- Al3Hf [I4/mmm], free-standing 0.94 nm thick (112) film, D022 structure, 4 atomic layers: PBEsol on rescaled r²SCAN geometries (remark: not checked against measurements) E − E_bulk per atom at 0 K 0.379 eV/atom, energy relative to bulk, normalised to the nominal surface area (T = 0 K) 1.68 J m⁻²
- t-Hf0.5Zr0.5O2 (space group P42/nmc) with uncompensated vacancies on 1.56% of the O sublattice, coherent with the (111) plane of the polar phase at -2% biaxial strain, in its own most stable orientation, one SQS supercell (Hf16Zr16O63): DFT-r2SCAN (remark: the same calculation in r2SCAN+rVV10 missed its lab check; the tetragonal cell is distorted, and is tetragonal only on average) relative energy (polar Pca2_1 film = 0) 21.2 meV per formula unit